Simulation summary

## Al2PAs (space group R3m), (11-20) surface, 13.8 Å film
PBEsol+D3(BJ) results
electron affinity χ: 4.6 eV

## GeSi2C2Sn (space group P3m1, No. 156), (11-20) face, film 3.5 angstroms in thickness
GGA-PBEsol results
electron affinity χ: 4.2 eV

## CaH2O2 (space group P-3m1), sheet, 4 layers
PBE+D3(BJ) results
electron affinity χ: 1.1 eV

## argutite (germanium dioxide), (100) face, film 11.1 angstroms in thickness
HSE06@PBE results
electron affinity χ: 5.9 eV

## SbAs3N4, sheet
HSE results
remark: doubtful
electron affinity χ: 2.8 eV

## In2GaP2As (space group Imm2, No. 44), (010) face, film 8.3 angstroms in thickness
PBE+D3(BJ) results
electron affinity χ: 4.1 eV

## zincblende gallium arsenide, (110) face, film 10.2 angstroms in thickness
GGA-PBE results
electron affinity χ: 4.1 eV
measured: electron affinity 4.07 eV (single crystal, (110) face, photoelectric threshold minus gap)

## vacancy-ordered double perovskite Cs2PbCl6 (space group Fm-3m), (111) surface, 6.3 Å film
RPBE+D3(BJ) results
electron affinity χ: 5.2 eV

## rutile tin dioxide (space group P4_2/mnm, No. 136), (110) face, film 13.5 angstroms in thickness
GGA-PBEsol results
electron affinity χ: 6.7 eV
measured: SnO2 (P42/mnm): electron affinity 4.5 eV

## InGaS2 (space group R3m, No. 160), two-dimensional crystal, 4-layer stack
DFT-LDA results
remark: doubtful
electron affinity χ: 5.6 eV

## calcium carbide-II (space group C2/c, No. 15), (010) face, film 8.2 angstroms in thickness
DFT-LDA results
electron affinity χ: 3.6 eV

## YScN2, (100) film, about 8 Å thick ({110} on the underlying cubic axes)
GGA-PBE results
electron affinity χ: 2.8 eV

## In2GaAs3 (space group Cc, No. 9), (010) face, film 19.0 angstroms in thickness
HSEsol results
electron affinity χ: 4.2 eV

## CsRbCl2 (space group P4/mmm, No. 123), (110) face, film 10.1 angstroms in thickness
HSE06@PBE results
electron affinity χ: 0.9 eV

## 4H-germanium, (10-10) face, H-terminated 13.9 Å slab
DFT-LDA results
electron affinity χ: 3.7 eV

## YAlO3 (yttrium orthoaluminate) (space group R-3c, No. 167), (11-20) face, film 10.5 angstroms in thickness
HSE results
electron affinity χ: 2.0 eV

## Sn3ZnO4 (space group Pmm2, No. 25), two-dimensional crystal, 2-layer stack
r²SCAN results
remark: doubtful
electron affinity χ: 3.6 eV

## HfSSe (space group C2/m), sheet, 1 layer
PBE+D3(BJ) results
remark: doubtful: the k-points may have missed a band edge, or a crossing of bands
electron affinity χ: 5.0 eV

## alpha-gallium oxide, (10-11) face, film 4.2 angstroms in thickness
PBE+D3 results
electron affinity χ: 4.8 eV
measured: Ga2O3 (β): electron affinity 4 eV (bulk)

## Mg2PCl (space group P3m1, No. 156), (11-20) face, film 7.9 angstroms in thickness
GGA-PBE results
electron affinity χ: 3.5 eV

## HfTiS4 (space group P2/m, No. 10), two-dimensional crystal, 2-layer stack
HSE03 results
electron affinity χ: 5.5 eV

## SiO2, (10-10) film, about 7 Å thick
HSE06@PBE results
electron affinity χ: 4.7 eV

## WMoSeTe3 (space group Pm), sheet, 2 layers
r²SCAN+rVV10 results
remark: doubtful
electron affinity χ: 4.2 eV

## zincblende aluminum phosphide, (110) face, film 9.7 angstroms in thickness
PW91 results
electron affinity χ: 4.8 eV